DFT results

- otherwise H-terminated Si(001)-2×1, band of the Si-Cl stretch of Cl bonded to Si (mixed with the antisymmetric Si-C stretch of C bonded to four Si; 2 modes per cell) at the reacting site after the step SiH2Cl2(g) → SiH2Cl* + Cl* (at the two atoms of one dimer (bare Si and bare C)), A_cell = 2.4 nm²: PBEsol (remark: not checked against measurements; the product may have lower forms; less sure, as it couples to atoms that were held; rough, from few k-points) total in-plane IR intensity per cell (both components added) 25 km/mol
- amorphous SiO2 with 4.1 OH/nm², band of the O-C stretch of CH3 bonded to O (3 modes per cell) at the reacting site after the step O-H* + Si(nPr)(OMe)3 → O-Si(nPr)(OMe)2* + MeOH, A_cell = 1.5 nm²: rev-vdW-DF2 (remark: not checked against measurements; one small patch, and a learned potential made the glass; the product may have lower forms) absolute IR intensity A per cell (E-field perpendicular to the surface) 70 km/mol